First-principles data

crystal  space group  case  theory  result
AlSe2  P-3m1, #164  -  HSE06+D3(BJ)  electronic density of states near the Fermi level (within about 0.2 eV) 0.434 states/eV per atom; average band velocity magnitude at EF 7.574 10⁵ m/s
MgCd2Y3Au2Ag  Ama2  -  PET-MAD-S 1.6 (machine-learned potential)  modulus of rigidity (Hill average) 27.50 GPa; E_Hill 72.99 GPa; highest Γ-point phonon frequency of the simulation cell 242.7 cm⁻¹; configurational energy relative to the ordered Amm2 structure containing 67% unlike pairs 2.931 meV per atom; νH 0.327; polycrystalline longitudinal sound velocity 3.596 km/s
Ga7AlTeSe7  P3m1, #156  +1% [1-100] uniaxial strain  DD-RSH-CAM  calculated smallest direct gap 1.693 eV
MoSnO2  P3m1, #156  -  RPA@r2SCAN  ΔHf -1.2 eV atom⁻¹